PBEsol+SOC predicts that FeAc₂NaO₆ [Fm-3m, #225] (remark: not the ground state) has a maximum atom-resolved spin moment of 2.316 Bohr magnetons and a largest orbital moment magnitude on any atom of 0.008 Bohr magnetons.

DFT-r2SCAN gives Ti3CoS6 [R3] (R3 order with 45% unlike pairs) a magnetic moment per atom of 0.19 μB/atom. When Ti3CoS6 (phase not stated) is measured, the saturation moment per atom is 0.05 μB (saturation moment, per intercalated metal atom).

DFT-r2SCAN predicts that Mg2ZnAl [P4mm] has a density ρ of 3.186 g/cc, a mean NN distance of 2.820 Å, an a of 3.007 Å, a c-axis length of 8.125 Å and a shortest distance between zinc and a neighbouring atom of 2.710 Å.

DFT-r2SCAN predicts that V₅Se₄ [I4/m, #87] has a mean atomic volume of 16.0 Å³/atom.